DFT results

TiFeCoAl (F-43m), holes by r2SCAN with spin–orbit coupling (remark: The undoped crystal's own electrons and holes change the coefficient by 10 μV/K or more up to 10¹⁹ per cm³ at 600 K and up to 10²⁰ at 900 K, and the second set's often at heavier doping and lower temperature too. Those values hang on the gap, and on giving electrons and holes the same relaxation time. HSE06 gives these bands a gap of 1.43 eV) → Seebeck coefficient α for a doping density of 1e+18/cm³ at 900 K 37 uV/K, Seebeck coefficient α for a doping density of 1e+19/cm³ at 900 K 70 uV/K, Seebeck coefficient α for a doping density of 1e+20/cm³ at 900 K 217 uV/K, Seebeck coefficient α for a doping density of 1e+21/cm³ at 900 K 139 uV/K
BaSi2O5 (C2/c, No. 15), mobile holes (h⁺) by r2SCAN with spin–orbit coupling (remark: The holes are so heavy that they may hop rather than move in bands, which the calculation assumes) → Seebeck coefficient α for a doping density of 1e+18/cm³ at 900 K 830 uV/K, Seebeck coefficient α for a doping density of 1e+19/cm³ at 900 K 631 uV/K, Seebeck coefficient α for a doping density of 1e+20/cm³ at 900 K 434 uV/K, Seebeck coefficient α for a doping density of 1e+21/cm³ at 900 K 241 uV/K
GaScS3 (Pnma, No. 62), mobile holes (h⁺) by HSE06 with spin–orbit coupling → Seebeck coefficient α for a doping density of 1e+18/cm³ at 900 K 754 uV/K, Seebeck coefficient α for a doping density of 1e+19/cm³ at 900 K 556 uV/K, Seebeck coefficient α for a doping density of 1e+20/cm³ at 900 K 359 uV/K, Seebeck coefficient α for a doping density of 1e+21/cm³ at 900 K 173 uV/K
Sr2BN2Cl (Pnma), holes by r2SCAN with spin–orbit coupling → Seebeck coefficient α for a doping density of 1e+18/cm³ at 900 K 813 uV/K, Seebeck coefficient α for a doping density of 1e+19/cm³ at 900 K 615 uV/K, Seebeck coefficient α for a doping density of 1e+20/cm³ at 900 K 416 uV/K, Seebeck coefficient α for a doping density of 1e+21/cm³ at 900 K 220 uV/K
DyH3 (P-3c1), electrons by HSE06 → Seebeck coefficient α for a doping density of 1e+18/cm³ at 900 K 6 uV/K, Seebeck coefficient α for a doping density of 1e+19/cm³ at 900 K -139 uV/K, Seebeck coefficient α for a doping density of 1e+20/cm³ at 900 K -143 uV/K
InYLa2O6 (P21/c, No. 14), n-type carriers by r2SCAN with spin–orbit coupling → Seebeck coefficient α for a doping density of 1e+18/cm³ at 900 K -636 uV/K, Seebeck coefficient α for a doping density of 1e+19/cm³ at 900 K -439 uV/K, Seebeck coefficient α for a doping density of 1e+20/cm³ at 900 K -252 uV/K, Seebeck coefficient α for a doping density of 1e+21/cm³ at 900 K -109 uV/K
scheelite LuNbO4 (I41/a), electrons by HSE06 with spin–orbit coupling → Seebeck coefficient α for a doping density of 1e+18/cm³ at 900 K -842 uV/K, Seebeck coefficient α for a doping density of 1e+19/cm³ at 900 K -644 uV/K, Seebeck coefficient α for a doping density of 1e+20/cm³ at 900 K -445 uV/K, Seebeck coefficient α for a doping density of 1e+21/cm³ at 900 K -246 uV/K
Nb3TeI7 (P3m1, No. 156), mobile holes (h⁺) by r2SCAN with spin–orbit coupling (remark: The undoped crystal's own electrons and holes change the coefficient by 10 μV/K or more up to 10¹⁹ per cm³ at 600 K and up to 10²⁰ at 900 K, and the second set's often at heavier doping and lower temperature too. Those values, of which some even have their sign reversed, hang on the gap, and on giving electrons and holes the same relaxation time. r2SCAN usually makes a gap too narrow. HSE06 gives these bands a gap of 1.08 eV) → Seebeck coefficient α for a doping density of 1e+18/cm³ at 900 K -229 uV/K, Seebeck coefficient α for a doping density of 1e+19/cm³ at 900 K -149 uV/K, Seebeck coefficient α for a doping density of 1e+20/cm³ at 900 K 292 uV/K, Seebeck coefficient α for a doping density of 1e+21/cm³ at 900 K 185 uV/K